MoNbS₈W₂ in P3m1 / PBE+D3(BJ) / average volume per atom 17.6 Å^3/atom
GaAlSb2 in P3m1 / PET-MAD-S 1.6 (machine-learned potential) / average volume per atom 29.2 Å^3/atom
S₅SbTa in I4mm / SevenNet-l3i5 (machine-learned potential) / average volume per atom 37.8 Å^3/atom
Hf₅N₆Nb in P3̄m1, +0.5% biaxial strain in the (0001) plane / GGA-PBE / average volume per atom 11.6 Å^3/atom